Simulation summary

* C2 Hf1 Nb1 (R$\bar{3}$m, rhombohedral): RPA on RPBE's orbitals, for r2SCAN+rVV10's lowest face RPA surface energy 1.97 J m⁻²
* B1 Bi1 O3 (P2$_1$/c, monoclinic): r2SCAN+rVV10 calculated E$_g$ 3.6 eV
* Hg1 Mg1 P4 Si2 (I$\bar{4}$, tetragonal), point defect O$_\text{i}$: r2SCAN, against HSE06's band edges acceptor transition level relative to the valence band maximum 1.87 eV, depth of the deepest CTL from the closest band edge 0.33 eV
* Rb1 Te2 Y1 (P6$_3$/mmc, hexagonal): HSE06 hybrid DFT calculated E$_g$ 2.1 eV
* La$_3$Al$_5$O$_{12}$ garnet, point defect C$_\text{i}$: r2SCAN, against HSE06's band edges donor level below the CBM 1.29 eV, depth of the deepest CTL from the closest band edge 2.48 eV
* Ir4 Sn5 (P$\bar{4}$c2, tetragonal): r2SCAN+rVV10 atomic volume 20 Å³/atom
* Ca5 Ge3 O11 (C2/m, monoclinic): HSE06 hybrid DFT net magnetic moment μ 0.0 μB per atom
* Zr2AgIn (P4/mmm): r2SCAN meta-GGA ρ$_{calc}$ 8.08 g/cm^3, formation energy ΔE$_{cp}$ relative to the most competing phases 54 meV/atom, cohesive energy (E$_{coh}$) 4.39 eV per atom, DOS at the Fermi level 0.78 per eV per atom